First-principles data

1. rhombohedral V$_3$Mo$_2$ (R$\bar{3}$m), uniaxial [0001] strain of -0.75%: r2SCAN meta-GGA mean density of states in a window of roughly ±0.2 eV centred on E$_F$ 0.860 states/eV per atom, total energy per atom referenced to zero strain 0.482 meV per atom, uniaxial stress (tension positive) -1.021 GPa
2. RuPdGa2 (P4/mmm): vdW-DF2 (remark: doubtful) average v$_F$ 5.197 10⁵ m/s